## CuGaSiO4 [I212121], V_Cu^{0} defect, 28-atom cell, from the pure elements
MS-PBEl results
remark: doubtful: it includes the strain energy of another functional's geometry
E_form: -1.15 eV

## Y2IrNi3 [R-3m], Co_Ir defect, 1 in 4
DFT (r2SCAN) results
length of lattice vector a: 5.049 angstrom
c: 12.74 angstrom
⟨d⟩ from the doped site to its 6 NNs: 2.523 angstrom
volumetric strain based on volume per atom: -0.880 %

## Zn2GeTe4 [I-42m], (101)-oriented surface, 21.3 Å film
WC results
conduction band minimum below the vacuum level: 4.21 eV

## Ti2Si [P31m], neutral Si vacancy (site 2 of 2), 27-atom cell
DFT (PBEsol) results
DOS within ~0.4 eV of EF: 0.851 states/eV per atom